Simulation summary

r²SCAN gives Y6Sb5Se (C2/m) a unit-cell parameter a of 7.529 Å, a lattice parameter b of 13.02 Å, a c lattice constant of 7.521 Å, a calculated density of 5.837 g cm⁻³, a mean nearest-neighbor separation of 3.053 Å and a lattice parameter β (conventional cell) of 109.5 °.